Calculated properties

GGA-PBEsol predicts that the band of the N-C stretch of CH3 bonded to N (mixed with the C-C stretch of CH3 bonded to C; one mode per cell) at the reacting site before the step O-Hf(NEtMe)(OH)2* + H2O → O-Hf(OH)3* + HNEtMe (earlier: Hf(NEtMe)4 binds at O-H and loses NEtMe as HNEtMe, then H2O replaces the grafted group's NEtMe with OH, releasing HNEtMe (twice)) on OH-terminated α-cristobalite SiO₂(101) with 4.9 single Si-OH groups per nm² (1.6 nm² cell) has a mean internuclear distance r of the bonds taking part in the stretch of 1.452 Å.